hydroxylated (-111) face of monoclinic-phase HfO₂ bearing 2.3 terminal and 2.3 bridging OH groups per square nanometer, surface Hf atom (bonded to 6 O, and to Cl of the adsorbate; 1.5 Å below the adsorbate-free surface's top heavy atom) beside intact adsorbed SiCl2, θ = 0.76 nm⁻² | r2SCAN on r2SCAN+rVV10 geometries (remark: at best metastable, as a reacted form is lower) | Bader charge of Hf (ground state): 2.66 e